{"compound": "In2 O6 Ru1", "space_group": "R-3m, No. 166", "method": "DFT-r2SCAN", "remark": "the magnetic order is undecided", "maximum local magnetic moment [Bohr magnetons]": 0.97, "Js [T]": 0.22, "E(lowest non-FM order) − E(FM) [meV per magnetic atom]": 0.0}
{"compound": "(01-13) Sb2 Sn1 Te1 Zn2 surface", "space_group": "P3m1, No. 156", "method": "r2SCAN+rVV10", "γ_surf [J/m2]": 0.54}
{"compound": "Cl12 Ni2 Ru1 Zr1", "space_group": "P312, No. 149", "method": "r2SCAN+U+rVV10", "ρ_calc [g/cm^3]": 3.28, "signed distance to the hull of all other phases (positive above) [meV atom⁻¹]": 7}
{"compound": "Mg3VO4", "space_group": "I4132", "method": "r2SCAN+U", "G [GPa]": 127, "Young's modulus E [GPa]": 306}
{"compound": "Co1 Fe8 Rh6 Ru1", "space_group": "Pm-3m, No. 221", "method": "DFT-r2SCAN", "maximum local magnetic moment [Bohr magnetons]": 3.40, "Js [T]": 1.99, "unsigned degree of spin polarisation at EF [%]": 71, "E(lowest non-FM order) − E(FM) [meV per magnetic atom]": 125}
{"compound": "Ga1 La1 O6 W1", "space_group": "Pna21, No. 33", "method": "DFT-r2SCAN", "ρ_calc [g/cm^3]": 7.35, "signed distance to the hull of all other phases (positive above) [meV atom⁻¹]": 29, "crystal binding energy relative to isolated atoms [eV per atom]": 6.27}
{"compound": "Cu4 O5 W1", "space_group": "P4/nmm, No. 129", "method": "DFT-r2SCAN", "calculated bandgap energy [eV]": 0.08}
{"compound": "I1 Mg2 Sb1", "space_group": "I-42d, No. 122", "method": "r2SCAN+rVV10", "E_f [eV per atom]": -0.62}
{"compound": "Cs1 Fe3 O6 Sr1", "space_group": "Pca21, No. 29", "method": "r2SCAN+U", "E_f [eV per atom]": -2.03}
{"compound": "As3 Pd5", "space_group": "Pmc21, No. 26", "method": "r2SCAN+rVV10", "E_f [eV per atom]": -0.34}
{"compound": "Rb3SmSb2", "space_group": "Pccm", "method": "DFT-HSE06", "remark": "4f levels left out", "calculated smallest direct band-gap energy Eg,dir [eV]": 1.47}
{"compound": "(321) Si3 Ti1 W4 surface", "space_group": "I4/mcm, No. 140", "method": "DFT-r2SCAN", "γ_surf [J/m2]": 2.54}
{"compound": "Ca2MoSe3", "space_group": "P-1", "method": "r2SCAN+rVV10", "calculated bandgap energy [eV]": 1.42}
{"compound": "(ClO2F)2·HF", "space_group": "P1, No. 1", "method": "r2SCAN+rVV10", "ρ_calc [g/cm^3]": 2.24, "signed distance to the hull of all other phases (positive above) [meV atom⁻¹]": 24, "crystal binding energy relative to isolated atoms [eV per atom]": 2.47}
{"compound": "Co1 La2 O6 Sr1", "space_group": "P21, No. 4", "method": "r2SCAN+U", "calculated smallest direct band-gap energy Eg,dir [eV]": 1.71}
{"compound": "Bi1 F1 O3 Ru1", "space_group": "Cc, No. 9", "method": "DFT-r2SCAN", "ρ_calc [g/cm^3]": 8.02, "signed distance to the hull of all other phases (positive above) [meV atom⁻¹]": 132, "crystal binding energy relative to isolated atoms [eV per atom]": 4.43}
{"compound": "A-site-ordered spinel CuInCr4S8", "method": "DFT-r2SCAN", "cell volume per atom [Å3/atom]": 18.2}
{"compound": "Al1 Ge3 N5", "space_group": "P63mc, No. 186", "method": "DFT-r2SCAN", "E_f [eV per atom]": -0.39}
{"compound": "Ni4 Sc1 Si3", "space_group": "Cmc21, No. 36", "method": "DFT-r2SCAN", "cell volume per atom [Å3/atom]": 12.7}
{"compound": "F6 Mg1 Sr1 V1", "space_group": "Cccm, No. 66", "method": "r2SCAN+U", "E_f [eV per atom]": -3.65}
{"compound": "C2 O1 Pb3 Zr6", "space_group": "P63/mcm, No. 193", "method": "DFT-r2SCAN", "ρ_calc [g/cm^3]": 9.11, "signed distance to the hull of all other phases (positive above) [meV atom⁻¹]": 75, "crystal binding energy relative to isolated atoms [eV per atom]": 6.05, "DOS at the Fermi level [per eV per atom]": 0.45}
{"compound": "Al2 B1", "space_group": "P-1, No. 2", "method": "DFT-r2SCAN", "E_f [eV per atom]": 0.03}
{"compound": "Co1 O4 Sn1", "space_group": "Cmcm, No. 63", "method": "r2SCAN+U+rVV10", "ρ_calc [g/cm^3]": 5.28, "signed distance to the hull of all other phases (positive above) [meV atom⁻¹]": 311}
{"compound": "B3 Mn4 V1", "space_group": "I4/mcm, No. 140", "system": "double counting: fixed, bands: r2scan, kelvin: 600", "method": "r2SCAN+DMFT at 600 K with a fixed double counting, paramagnetic", "DMFT spectral gap in the paramagnetic state [eV]": 0.0, "largest dynamically screened local magnetic moment along a single axis in the paramagnetic phase (DMFT) [Bohr magnetons]": 0.73, "largest equal-time local moment ⟨m_z²⟩^(1/2) from dynamical mean-field theory (DMFT) [Bohr magnetons]": 2.04}
{"compound": "ordered K0.5Na0.5TcO3", "space_group": "Fm-3m, No. 225", "method": "DFT-r2SCAN", "cell volume per atom [Å3/atom]": 11.4}
{"compound": "(10-11) As1 Mn2 Te1 surface", "space_group": "P-6m2, No. 187", "method": "DFT-r2SCAN", "γ_surf [J/m2]": 0.54}
{"compound": "Ti2GeO2", "space_group": "P1", "method": "DFT-r2SCAN", "remark": "the magnetic order is undecided", "maximum local magnetic moment [Bohr magnetons]": 0.52, "Js [T]": 0.01, "unsigned degree of spin polarisation at EF [%]": 5, "E(lowest non-FM order) − E(FM) [meV per magnetic atom]": 0.0}
{"compound": "Ga1 Ni3 P3", "space_group": "Pmn21, No. 31", "method": "r2SCAN+rVV10", "cell volume per atom [Å3/atom]": 13.0}
{"compound": "Cr2 Ni1 Rb2 Te4", "space_group": "Fmmm, No. 69", "method": "r2SCAN+rVV10", "ρ_calc [g/cm^3]": 4.99, "signed distance to the hull of all other phases (positive above) [meV atom⁻¹]": 118, "crystal binding energy relative to isolated atoms [eV per atom]": 3.26}
{"compound": "La2 Ni1 Si1", "space_group": "Amm2, No. 38", "method": "DFT-r2SCAN", "magnetic moment [Bohr magnetons per atom]": 0.00}
{"compound": "(110) Ge1 In2 S1 surface", "space_group": "I-42d, No. 122", "method": "r2SCAN+rVV10", "E_vac − E_VBM [eV]": 5.01}
{"compound": "Hf1 Mg1 Zn2", "space_group": "Cmcm, No. 63", "method": "DFT-r2SCAN", "cell volume per atom [Å3/atom]": 17.9}